Calculated properties

| Compound | Symmetry | Theory | E_form [eV/atom] |
|---|---|---|---|
| K2SrNp2O7 | I4/mmm | r2SCAN+U | -2.95 |
| BiAuPd₆Ba₂ | R3̄ | r2SCAN | -0.47 |
| RaKBP₂O₈ | Cc | r2SCAN | -2.73 |
| Al₄InAu₃Ca₂ | P4̄m2 | r2SCAN | -0.61 |
| In₃PdLa₂ | Pmm2 | r2SCAN | -0.74 |
| MnNb₄Ta₃ | P4/mmm | r2SCAN | 0.03 |
| Sc2Ni | C2/m | r2SCAN | -0.32 |
| CsKPaF6 | P-31c | r2SCAN | -3.65 |
| BiSn₄In₃ | Pmn2₁ | r2SCAN | 0.09 |
| AlNi₄Y | Cmmm | r2SCAN | -0.49 |
| Ta₂Ti₂Cu₃O₁₂ | C2/m | r2SCAN+U | -2.46 |
| C₅H₃N₃OS | C2/c | r2SCAN+rVV10 | 0.07 |
| Ti2VSbN | Cmcm | r2SCAN | -0.98 |
| Cu₄CaAs₃ | P4/mmm | r2SCAN | -0.35 |
| In₃Pd₂Sr | C2/m | r2SCAN | -0.62 |
| LaY3Ni2 | C2/m | r2SCAN | -0.21 |
| Bi₄In₁₅Sb | P4/mmm | r2SCAN+rVV10 | 0.04 |
| RhFe₄Cr | F4̄3m | r2SCAN | 0.02 |
| CuSr₂O₂F₂ | I4/mmm | r2SCAN+U | -2.92 |
| Cu(OH)F | P21/c | r2SCAN+U+rVV10 | -1.36 |
| Zn₄PtNi₁₅ | P4/mmm | r2SCAN | -0.10 |
| UScLiS₄ | Imma | r2SCAN | -1.90 |
| Er2Co3Si5 | C2/c | r2SCAN | -0.73 |
| ScMn₂O₆ | P3̄1m | r2SCAN+U | -2.26 |
| Co2O3F | Cmcm | r2SCAN+U | -1.17 |
| Ra2US4 | Pbam | r2SCAN+rVV10 | -2.13 |
| RbGeSbSe₃ | P2₁/m | r2SCAN+rVV10 | -0.59 |
| PuRb₂F₆ | P3̄m1 | r2SCAN+U | -3.52 |
| BePaBaAs₃ | P2₁/m | r2SCAN+rVV10 | -1.02 |
| Au₂Pt₄Pd₃ | P3m1 | r2SCAN | 0.04 |
| ZrAuGaSn | Pmmm | r2SCAN | -0.43 |
| PbBa₄O₅ | I4 | r2SCAN | -2.46 |